Within PBE0-D3(BJ)//ωB97X-D3(BJ), the gas-phase dissociative electron attachment e⁻ + InMe3(NCMe) → InMe3⁻ + MeCN (NCMe: acetonitrile) (remark: not checked against measurements) is found to have a thermochemical threshold at 0 K of 0.19 eV.

Within r²SCAN + Boltzmann transport (3- and 4-phonon and isotope scattering), aluminium arsenide (T = 300 K, BTE-RTA) is found to have a mean free path below which phonons carry 10% of the heat of 76 nm, a mean free path below which phonons carry 50% of the heat of 360 nm and a mean free path below which phonons carry 90% of the heat of 1700 nm.

defect complex of an oxygen vacancy and an added nitrogen atom near the a-HfO2/a-InGaZn4O7 heterointerface (0.2 angstroms inside the HfO2 (amorphous) from interface 1) was studied in DFT-HSE06 (remark: one site in one model; not checked against measurements), where its N binding energy at fixed charge state q = 0 (free-atom reference, positive = bound) equals 5.45 eV.

Within HISS, amorphous gallium zinc oxide (1:2 Ga:Zn) with one O replaced by F (at an O site with original bond lengths of 1.86 and 1.87 Å (Ga–O) and 2.00 Å (Zn–O), EF at the CBM, relative to ½F2 and ½O2) (remark: a learned potential made the glass; not checked against measurements; one site in one model; includes a lasting rearrangement of the glass) is found to have an energy required to form the defect in charge state -1 of 0.42 eV.

a T-phase (P42/nmc) ZrO2 (001) film with 6 layers of metal ions and vacuum on both sides (indexed in a 3.6 × 3.6 × 5.2 Å basis, double-sided HF adsorption, 2 per side per 26 Å² cell) was studied in r²SCAN+rVV10 (remark: not checked against measurements; it may have no barrier to the lower form; only metastable), where its surface energy σ (mean of both faces, relative to the crystal and free HF at 0 K) equals -0.5 J/m², its E − E_ref (ref.: bulk monoclinic P21/c with isolated HF at 0 K) equals -83.5 meV per cation, its binding energy per adsorbed HF relative to the pristine film (negative for favorable binding) equals -1.763 eV and its ΔE above the lowest-energy configuration found for the same film equals 121 meV per cation.

substitutional Gd_Hf defect at the (100) 180° domain wall of Pca2_1 HfO2 (tetragonal order retained and polar layers in registry across the DW, defect charge -1, site (0, 0, 0) of the nonpolar reference cell, 1 defect/51 Å² of DW, DW propagation by intra-tetrahedral O displacement) was studied in PBEsol on r²SCAN+rVV10 geometries (remark: not checked against measurements; the fixed cell favours places midway through a step; depends on the cell's width; uncorrected for its images' field, which can attract the wall), where its barrier to the wall stepping through the defect in the more favorable direction equals 0.031 eV, its activation energy for the domain wall to step through the defect (harder direction) equals 0.031 eV, its highest overall energy barrier for domain-wall motion past the defect in the easier direction equals 0.408 eV and its ΔE_barrier for the DW to pass the defect, overall, harder direction equals 0.413 eV.

An H atom (neighbours In at 1.86 Å (which has 6 O), In at 1.92 Å (5 O); nearest O at 2.36 and 2.43 Å) at interstitial H (charge -1; as H on metal; nearest metals In at 1.9 Å, In at 1.9 Å, Zn at 2.7 Å, In at 3.2 Å and In at 3.3 Å) in amorphous In-Ga-Zn oxide (In:Ga:Zn = 3:2:1) was studied in LAK on r²SCAN geometries (remark: such values missed their lab check, which had only other elements; a learned potential made the glass; usually not the lowest form at this charge), where its ²H quadrupole coupling constant C_Q equals 0.042 MHz and its electric-field-gradient (EFG) asymmetry η equals 0.82.

pentatitanium trisilicide (P6_3/mcm) (Ti-rich by 0.2 at.%) was studied in r²SCAN + dilute-defect thermodynamics (remark: this method missed its lab check on diffusion in compounds; a lower path may exist), where its effective activation energy for Si-vacancy-mediated diffusion in the basal plane at 300 °C (formation + migration) equals 5.33 eV.

the Ge–O bond-breaking reaction in the etching of SiGe oxide by aqueous HF with H3O⁺, modeled by the Ge(OH)3-OSi(OH)3 cluster (3 additional explicit water molecules, 1 M preassociated etchant, associative pathway) was studied in PBE0-D3(BJ)/SMD//B3LYP-D4 (remark: this method missed its lab check), where its relative Gibbs energy of the pre-reactive complex (25 °C, separated reactants as zero) equals 17.9 kJ mol⁻¹, its G(TS1) − G(separated reactants) for Ge–F bond formation with H transfer at 25 °C equals 32.0 kJ mol⁻¹, its G_rel of the 1st intermediate (adduct, T = 25 °C, referenced to separated reactants) equals 20.8 kJ mol⁻¹, its ΔG of TS2 vs. separated reactants (H transfer, 25 °C) equals 23.4 kJ mol⁻¹, its Gibbs free energy change from the separated reactants to the second intermediate, an adduct, at 25 °C equals 20.3 kJ mol⁻¹ and its G(TS3, Ge-O breaking) − ΣG(isolated reactants) at 25 °C equals 24.6 kJ mol⁻¹.

Within PBEsol on rescaled r²SCAN geometries, a free-standing 0.94 nm thick (10-10) film of elemental ruthenium (P6_3/mmc) (conduction along [0001] at 300 K, 8 layers of atoms, each face ending in Ru and cut 0.78 Å above the layer beneath) (remark: not checked against measurements; functionals differ widely on its moments) is found to have a width-normalised ballistic conductance for a chemical potential shift of -0.2 eV of 12.6 G₀/nm, a width-normalised ballistic conductance for a chemical potential shift of -0.1 eV of 14.1 G₀/nm, a width-normalised ballistic conductance for a chemical potential shift of +0.1 eV of 16.8 G₀/nm and a width-normalised ballistic conductance for a chemical potential shift of +0.2 eV of 17.6 G₀/nm.

Within ωB97M-V/SMD//B3LYP-D4, the third intermediate in the aqueous cleavage of the Si-N bond of SiF3-N(SiH3)2 (a cluster model of silicon nitride) by HF2⁻ (3 further explicit waters, etchant at 1 mol/L, associative path; at this point: adduct) is found to have a WBI(Si–N_leaving) of 0.41, an IAO net charge q(Si) of the central atom of 1.98 e and an IAO charge on the leaving N of -1.10 e.

cation-codoped polar orthorhombic ZrO2 containing Al (12.5% of cation sites) and Nb (12.5% of cation sites) (σ = 0, one Zr24Al4Nb4O64 SQS supercell, coherent polarization reversal with polar/spacer layer exchange) was studied in r²SCAN+rVV10, where its mean anion travel with respect to the cation sublattice equals 0.384 Å and its path-averaged dynamical charge of the anion equals -1.94 e.